crystal & symmetry & case & functional & remark & net spin moment of the cell [μB] & largest spin moment on one atom [μB] \\
\hline
MgO & - & Au on the Mg site (AuMg), Au doping level: 3.7% & LDA & - & 1 & 0.456 \\
In3GaN4 & P3m1 & neutral In vacancy (site 1 of 3), 32-atom cell & PBEsol & doubtful: the moment doesn't fit the electron count, so bands are partly filled on this k-mesh & 2.845 & 0.456 \\
Cr2MnO4 & F-43m & Ge on the Cr site (GeCr), substituted fraction x = 1/8 & r²SCAN & doubtful: the moment doesn't fit the electron count, so bands are partly filled on this k-mesh & 20.16 & 3.911 \\
ordered Si0.125Ge0.875 & P3m1 & neutral Ge monovacancy (VGe) (site 3 of 7), 72-site supercell & B3LYP & - & 1.99 & 0.103 \\
AlGa3In2As6 & P3m1 & neutral Cu at an interstitial site (Cu_i), 36-site supercell & PBEsol & doubtful & 0.146 & 0.014 \\
NaLiAsPN4 & I-4 & S substituting for N, 1 in 16 & PBEsol+D3(BJ) & doubtful & 0.500 & 0.142 \\
GaSe & P-6m2 & neutral F at an interstitial site (F_i), 32-site supercell & optB88-vdW & doubtful & 0.222 & 0.023 \\
TiO2(B) & C2/m & N substituting for O (site 3 of 4), 12.5% N & r²SCAN & - & 1 & 0.597 \\